Tl₃AsSe₃ (thallium arsenic selenide) in No. 160, (11-20) facet, t_film = 9.8 Å by r²SCAN => electron affinity 3.3 eV
MgHf2Ni4Al in P-3m1, (10-10) surface, 10.7 Å film by PBEsol => surface energy 2.5 J/m²
Ag2 Al7 Y3 in No. 12, Ni substitutional on Al (6-fold site), 1 in every 21 substituted by r²SCAN+rVV10 (remark: doubtful: it includes the strain energy of another functional's geometry) => substitution energy 0.1 eV
Hf4InGa in P4/mcc, neutral In-on-Ga antisite, 24-atom cell by r²SCAN => density of states within about 0.4 eV of the Fermi level 0.912 states/eV per atom